Computed values

- monoclinic GdCd₄O(BO₃)₃ (Cm): r²SCAN computed Eg 2.59 eV